Simulation summary

Within PET-OMat-S (machine-learned potential), SrAu2ZnGa (space group I-4m2) is found to have a frequency of the lowest Γ-point optical mode (negative values denote imaginary frequencies) of 47.33 cm-1.
Within PBEsol, Sr2IrBiO6 (strontium iridium bismuth oxide) (space group No. 2) (remark: not the ground state) is found to have a net magnetic moment μ of 0.11 Bohr magnetons per atom.
the Sc-Ti compound ScTi3 (space group No. 63) was studied in PBEsol, where its bulk resistivity at room temperature equals 47.1 uOhm cm.
Within SevenNet-l3i5 (machine-learned potential), CaSr3S4 (calcium strontium sulfide) (space group No. 123) is found to have a bulk modulus of 50 GPa.
AuGaTe2 (gold gallium telluride) (space group No. 122) was studied in B3LYP, where its volume per atom equals 32.0 Å³/atom.
In6P3AsSb2 (space group P3m1) (-0.5% uniaxial strain along [1-100]) was studied in r2SCAN, where its a equals 4.336 Å, its lattice parameter c equals 21.42 Å, its ρ_calc equals 5.219 g/cm^3, its average distance from each atom to its closest neighbor equals 2.613 Å, its shortest bond length from In to its first coordination sphere equals 2.551 Å and its maximum first-shell bond length around indium equals 2.830 Å.
HfThI8 (space group I-4m2) was studied in CAM-B3LYP+SOC, where its frequency of the lowest Γ-point optical mode (negative values denote imaginary frequencies) equals -42.34 cm-1.
Within rVV10, Ge2Bi2Te3Se3 (space group Cm) is found to have a volume per atom of 32.0 Å³/atom.
Within r2SCAN+rVV10, the Ba-Ni-Pt compound Ba8NiPt3 (space group No. 166) is found to have a volume per atom of 43.8 Å³/atom.
the Fe-Rh-In compound FeRh2In (space group No. 123) (under 12 GPa pressure) was studied in HSE06, where its frequency of the lowest Γ-point optical mode (negative values denote imaginary frequencies) equals 149.5 cm-1.
Within HSE06, Ti4SiCN2 (space group Pmm2) is found to have a volume per atom of 12.8 Å³/atom.
Within PBEsol, SrIr2O6 (strontium iridium oxide) (space group No. 162) is found to have an a of 5.285 Å, a lattice parameter c of 5.106 Å, a ρ_calc of 7.636 g/cm^3, an average distance from each atom to its closest neighbor of 2.014 Å, a shortest bond length from Ir to its first coordination sphere of 1.949 Å and a maximum first-shell bond length around iridium of 1.949 Å.
Within r2SCAN0, Ca3Nb2O8 (calcium niobium oxide) (space group No. 12) is found to have a volume per atom of 14.4 Å³/atom.
Within PET-OMat-S (machine-learned potential), KNaSnPbBr6 (space group No. 146) is found to have a volume per atom of 36.9 Å³/atom.
Within r2SCAN, NbOsP (niobium osmium phosphide) (space group No. 216) is found to have a formation energy of -0.53 eV per atom.
BeCd4S2Se3 (space group No. 44) was studied in PET-OMat-S (machine-learned potential), where its frequency of the lowest Γ-point optical mode (negative values denote imaginary frequencies) equals 33.22 cm-1.
Sn2PbSi (space group P-6m2) (-1% uniaxial strain along [0001]) was studied in PBEsol, where its electronic density of states near the Fermi level (within about 0.2 eV) equals 0.206 states/eV per atom, its strain energy per atom equals 0.660 meV/atom and its axial stress under uniaxial loading (tensile positive) equals -0.734 GPa.
Within PET-MAD-S 1.6+D3(BJ) (machine-learned potential), Li2GeSe3 (space group No. 44) (remark: without LO-TO splitting) is found to have a maximum zone-center phonon frequency (no LO-TO splitting) of 381 cm-1.
Within HSE06, chalcopyrite zinc silicon nitride is found to have a theoretical electronic band gap of 4.66 eV.
Within HSE06, Ba4NaCuO6 (space group C2/m) is found to have a Hill shear modulus of 34.77 GPa, a Hill Young's modulus E_H of 90.04 GPa, a highest phonon frequency at q = 0 for the cell used in the calculation of 600.5 cm-1, a Poisson's ratio (Hill) of 0.295, a longitudinal sound velocity v_l (polycrystalline) of 4.560 km/s and a shear sound speed (polycrystalline) of 2.459 km/s.
TaRuRh2 (space group P4/mmm) was studied in HSE06, where its electronic density of states near the Fermi level (within about 0.2 eV) equals 0.472 states/eV per atom, its ⟨v_F⟩ equals 6.544 10⁵ m/s, its Hill shear modulus equals 179.3 GPa, its Hill Young's modulus E_H equals 449.1 GPa, its stiffness matrix element C11 equals 461.4 GPa and its stiffness matrix element C12 equals 251.2 GPa.
BaPtH2 (barium platinum hydride) (space group No. 166) was studied in DSH, where its theoretical electronic band gap equals 2.47 eV.
ZnY2O4 (space group Fd-3m) was studied in HSE06+BSE, where its RI at 589 nm (incl. excitons) equals 2.087.
the Cu-Zn-Ga compound Cu3ZnGa2 (space group No. 123) (at the lattice parameters of Ir3ZnGa2) was studied in HSE06, where its theoretical electronic band gap equals 0.00 eV.
Within PBEsol, SrCa2NSb (space group No. 123) is found to have a frequency of the lowest Γ-point optical mode (negative values denote imaginary frequencies) of 71.06 cm-1.
the Cd-Au-Sn compound CdAu2Sn (space group No. 6) was studied in WC (remark: doubtful: it includes the strain energy of another functional's geometry), where its formation energy equals -0.14 eV per atom.
Within PBEsol, PbCd3Se4 (lead cadmium selenide) (space group No. 121) is found to have a formation energy of -0.47 eV per atom.
YFeB (yttrium iron boride) (space group No. 129) was studied in PBEsol+DMFT, where its largest instantaneous d-shell moment m_inst equals 1.890 μB.
Within PBEsol, TaAg2Ga3 (space group P4mm) is found to have a frequency of the lowest Γ-point optical mode (negative values denote imaginary frequencies) of 20.53 cm-1.
Within r2SCAN+D4, Ba2ZnH6 (space group P-3m1) (+2.4% biaxial strain in the (0001) plane, other dimensions held) is found to have a strain energy per atom of 5.666 meV/atom and an average in-plane stress (σ_xx + σ_yy)/2 (tensile > 0) of 2.739 GPa.
Zr3Ti3Te4 (zirconium titanium telluride) (space group No. 38) was studied in LDA, where its volume per atom equals 22.6 Å³/atom.
CdMgSSe (space group No. 160) ((0001) in-plane biaxial strain of +0.75%) was studied in r2SCAN+rVV10+SOC, where its theoretical electronic band gap equals 1.57 eV.